First-principles data

[r2SCANh] InGa3O6 (indium gallium oxide) in Cm, no. 8: total (electronic + ionic) dielectric constant = 10.5
[r2SCANh] CsSrSiO3(OH) in P21, no. 4: total (electronic + ionic) dielectric constant = 6.9